When InGaUCl6 (space group P-31c) is calculated with r²SCAN+U, the magnetization is 0.076 T.
When murchisite (Cr5S6) is calculated with r2SCAN meta-GGA, the magnetization is 0.22 T and the spin polarization at EF is -13 %. In experiments on it, the saturation moment per atom is 0.05 μB (ordered NiAs type, maximum value, in ferrimagnetic state above 158 K).
When Cu4Mg2V6O21 (space group P1) is calculated with r2SCAN meta-GGA, the magnetization is 0.053 T.
We ran r²SCAN+U on tetragonal Al1 Mg30 O32 Ti1 (space group #123) and found that its magnetization is 0.059 T.
When trigonal Cu1 Pd7 Pt4 (space group #164) is calculated with r2SCAN meta-GGA, the magnetization is 0.19 T and the spin polarization at EF is -29 %.
We ran r2SCAN meta-GGA on La2AuSn2 (space group C2/m) and found that its magnetization is 0.068 T and its spin polarization at EF is -36 %.
When tetragonal Mg1 Sc1 Y2 (space group #123) is calculated with r2SCAN meta-GGA, the magnetization is 0.12 T and the spin polarization at EF is 24 %.
We ran r2SCAN meta-GGA on tetragonal B2 Ni2 Sc1 (space group #139) and found that its magnetization is 0.069 T and its spin polarization at EF is 13 %.